DFT results

gas-phase reaction In(iPr)3 → InH(iPr)2 + propene by CCSD(T)//PBE0-D3(BJ) (remark: not checked against measurements) => ΔH‡ (298 K), one step 138.0 kJ mol⁻¹
atomic H on C6H6-precovered Ru(0001) (1.3 C6H6/nm²), 1.59 nm² surface supercell by optB88-vdW//rev-vdW-DF2 (remark: the same calculation in rev-vdW-DF2 missed its lab check on clean surfaces; the clean surface's cell may differ in width) => E_ads − E_ads(clean surface), positive if weaker 0.02 eV
the gas-phase dissociative ionization e⁻ + Hf(OEt)2 → Hf(OEt) + OEt⁺ (rearranged) + 2 e⁻ by CCSD(T)//ωB97X-D3(BJ) (remark: not checked against measurements) => thermochemical reaction threshold ΔE(0 K) 11.60 eV
Si0.5Ge0.5(100)-(2×1), with one H on each dimer atom, after replacing 6.5 H per nm² by F, reaction H(surface) + 1/2 F2(g) → F(surface) + 1/2 H2(g), 1.23 nm² cell by RPBE//r2SCAN+rVV10 (remark: r2SCAN+rVV10 missed its lab check on metals; a rebuilt layer, which a real surface needn't reach; one random arrangement of the alloy) => avg. reaction energy, zero to current coverage -3.37 eV
bare NiSi(010), in the setting Pnma, whose b is the shortest axis, C atom (bonded to 2 C and O, and to Ni of the surface) of intact adsorbed hexafluoroacetylacetone (enol), coverage 0.89 per nm² by r2SCAN+rVV10 (remark: the thin slab distorts; the surface is metastable, as it has a lower form) => shortest C-C bond distance 1.41 Å, upper end of the C–C bond-length range 1.51 Å, C–O bond length 1.43 Å, carbon–nickel bond distance to the surface 2.01 Å, height along the surface normal, measured from the adsorbate-free slab's topmost heavy atom 2.0 Å
amorphous In-Ga-Zn oxide (In:Ga:Zn = 4:1:1), O atom (bonded to 2 In, 1 Ga and 1 Zn at 2.05 to 2.23 Å), defect-free, quenched sample 4 by HSE06 on r2SCAN geometries (remark: such values missed their lab check; a learned potential made the glass) => C_Q(¹⁷O) 1.72 MHz
beta-Ga2O3 (C2/m) containing 3.2×10²¹ tin atoms per cubic centimeter in place of 8.33% of its gallium atoms, ordered array of neutral impurities, 6 nearest-neighbor O, pure host's r2SCAN lattice, local symmetry Cs, spin-orbit coupling neglected by LAK on r2SCAN geometries (remark: the same calculation in HSE06 missed its lab check; the Fermi level is uncertain) => Fermi level position with respect to the valence band edge (EF − Ev) 4.957 eV, increase in the optical gap ΔEg,opt 1.724 eV
single adatom of Ru on Mo(110) with one quarter of its top-layer sites taken by Pt by r2SCAN+rVV10 (remark: the added element's arrangement is assumed) => nearest Mo neighbor distance in the transition-state geometry of the most favorable hop 2.18 Å, adatom height at the transition state of the easiest hop, relative to the clean surface's outermost atom 1.79 Å, atoms-in-molecules (AIM) charge at the saddle point of the minimum-barrier hop -0.29 e, adatom spin moment magnitude (Hirshfeld) at the lowest-barrier hopping saddle point 0.00 Bohr magnetons
molecular O2 interstitial defect in low-density a-InGaZnO4 (5.53 g/cc), cavity-adjacent position occupied in the 0 charge state by spin-triplet O2, both O atoms uncoordinated by metal, εF at the CBM, chemical potential taken from O2 gas by HSE06 (remark: a learned potential made the glass; not checked against measurements, and a related check on crystals missed; without dispersion; one site in one model) => E_form, charge state -1 -0.59 eV
gas-phase dissociative electron attachment e⁻ + CrO2HEt → CrO2H + C2H5⁻ by CCSD(T)//ωB97X-D3(BJ) (remark: not checked against measurements; some of this molecule's thresholds have a large triples correction) => thermochemical reaction threshold ΔE(0 K) 2.99 eV
gas-phase bond fission of Hf(O)H yielding HfH + O by CCSD(T)//ωB97X-D3(BJ) (remark: not checked against measurements) => bond dissociation energy D_0 7.73 eV
Sc2O3 (amorphous), one H2O molecule, lowest-energy solute site in one amorphous cell, centred 2.3 Å from the nearest atom of the solute-free host, minimum solute–host separation r(H–O) = 1.46 Å by rev-vdW-DF2 on r2SCAN+rVV10 geometries (remark: not checked against measurements; a learned potential made the glass; for the intact gas, which may also react with the glass) => E_sol (vs. free gas, < 0 if bound) -0.54 eV
gaseous MoCp(allyl)(CO)2⁻, doublet, rearranged, anion of: (allyl)dicarbonyl(cyclopentadienyl)molybdenum by ωB97X-D3(BJ) => energy of zero-point vibrations 4.620 eV
free-standing (011) slab of polar orthorhombic (Pca21) ZrO2 with 8 cation layers, polar axis along c, each face with 1 × (2 N substituted for 3 O) per 38 Å² surface cell by r2SCAN+rVV10 (remark: not checked against measurements; it may have no barrier to the lower form; only metastable) => polar displacement ratio u_mid/u_bulk (mid-film component along u_bulk) 44 %, magnitude of the in-plane relative cation–anion displacement in the middle of the slab 0.126 Å, polar displacement Δz (cation minus anion) in the central layers of the slab, toward the positive surface 0.061 Å
gas-phase ion-pair formation e⁻ + GaH(OtBu) → GaH⁻ + OtBu⁺ (rearranged) + e⁻ by PBE0-D3(BJ)//ωB97X-D3(BJ) (remark: not checked against measurements) => thermochemical reaction threshold ΔE(0 K) 8.08 eV
dissociation of adsorbed CH into adsorbed C and H atoms on the Al/Sc-terminated Al3Sc(111) surface by optB88-vdW//rev-vdW-DF2 (remark: the same calculation in rev-vdW-DF2 missed its lab check) => forward barrier Ea,fwd, referenced to the adsorbed reactant 1.45 eV
reaction SiBr* → Br* + Si* on Si-terminated hexagonal MoSi2(10-11) by harmonic transition-state theory on r2SCAN+rVV10//rev-vdW-DF2 (remark: the same calculation in rev-vdW-DF2 missed its lab check on barriers) => decadic logarithm of the forward rate coefficient in s⁻¹ at 200 °C 5.4, decadic logarithm of the forward rate coefficient in s⁻¹ at 300 °C 6.6, decadic logarithm of the forward rate coefficient in s⁻¹ at 400 °C 7.5
AlB2-type lutetium diboride, after r2SCAN structural relaxation by PBEsol + Boltzmann transport with a constant relaxation time (remark: the same calculation in r2SCAN missed its lab check on Hall coefficients for a constant mean free path) => ordinary Hall effect (OHE) coefficient in a weak a-axis magnetic field at 295 K (negative for electrons) 0.741 ×10⁻¹⁰ m³/C, 295 K low-field ordinary Hall coefficient (B along c, electrons negative, holes positive) 0.299 ×10⁻¹⁰ m³/C, ordinary Hall effect (OHE) coefficient averaged over orientations at 295 K (weak field, negative for electrons) 0.594 ×10⁻¹⁰ m³/C
formation of 2 SiCl3* from adsorbed Si2Cl6 on the Si-terminated (011) facet of IrSi (axis lengths c > a > b) by harmonic transition-state theory on RPBE//rev-vdW-DF2 (remark: only an estimate, as no saddle converged) => 300 °C reverse rate constant per site at unit coverages, log10(k/s⁻¹) -12.4, log₁₀ of the surface reaction probability per collision from the gas phase at 300 °C -18.3
zinc blende boron monophosphide [F-43m, #216], Sb on the B site (SbB), defect charge +2, concentration 1e20 cm⁻³, carrier-phonon scattering not included by PBEsol (partly with r2SCAN force constants) + T-matrix and Boltzmann transport (remark: the same calculation in r2SCAN missed its lab check on dopants that give free carriers; from a small supercell, whose images affect the defect strongly) => mean rate of pure mass-difference scattering of phonons by defects at 1.5 THz 0.61 ns⁻¹, mean rate of pure mass-difference scattering of phonons by defects at 2 THz 2.4 ns⁻¹, mean rate of pure mass-difference scattering of phonons by defects at 3 THz 28 ns⁻¹, mean rate of pure mass-difference scattering of phonons by defects at 4 THz 400 ns⁻¹, mean rate of pure mass-difference scattering of phonons by defects at 6 THz 94 ns⁻¹, mean rate of pure mass-difference scattering of phonons by defects at 8 THz 70 ns⁻¹
amorphous Al2O3 capacitor with Mo(110) electrodes and 6.2 excess O atoms per nm², model's 4 Mo atoms bonded to seven Mo and two O in the electrode in a stack by PBEsol on r2SCAN geometries (remark: atoms' shifts narrowly missed their lab check; one small model of the interface; the stack has a lower, rebuilt form) => mean ΔEB(Mo 3d) (initial state, relative to the electrode-interior mean) 0.25 eV, lower end of the range of initial-state Mo 3d XPS shifts relative to the mean line within the electrode 0.13 eV, highest Mo 3d binding energy shift without final-state screening, with zero at the mean line in the electrode interior 0.35 eV
Σ13 [001](510) symmetrical tilt grain boundary in fcc iridium by LAK + Landauer transport (remark: the same calculation in r2SCAN missed its lab check) => resistance-area product 0.581 fΩ m², mean electron reflectance 53.8 %, Landauer–Büttiker conductance per unit area 0.9246 ×10¹⁵ S/m²
amorphous indium gallium zinc oxide with an atomic ratio of In:Ga:Zn = 1:2:1, interstitial H (charge 0; as H on metal; nearest metals Zn at 1.6 Å, Ga at 2.6 Å, Zn at 3.2 Å, Ga at 3.4 Å and In at 3.4 Å) by LAK on r2SCAN geometries (remark: not checked against measurements; a learned potential made the glass; the structure isn't a minimum in HSE06; this form is never the stable one in HSE06) => rms width of the whole ESR spectrum from In, Ga and H hyperfine coupling 13.8 mT, RMS field spread σB of the whole In, Ga and H EPR hyperfine pattern about its center of gravity (largest single-nucleus contribution excluded) 2.7 mT, PR_spin (fraction of cell, ≈170 atoms) 0.028
a shorted capacitor of wurtzite AlN (0001) between CoSi2(110) electrodes, 8 cation planes thick, fluorite-type CoSi2 strained to fit the film, abrupt single-domain model by RPBE on r2SCAN+rVV10 geometries (remark: the same calculation in r2SCAN+rVV10 missed its lab check; includes any change in the interface's bonding) => change in electron barrier height on polarisation reversal (pointing away from the electrode minus towards it) -1.06 eV